r2SCAN meta-GGA run on triclinic Pd2Ag5Au2 (space group P-1, triclinic) finished: V/N = 16.7 Å³ per atom
r2SCAN meta-GGA run on hexagonal Hf5Ge3P (space group P63/mcm, hexagonal) finished: wavelength of the reflectance dip = 610 nm, dip reflectivity R_dip = 49 %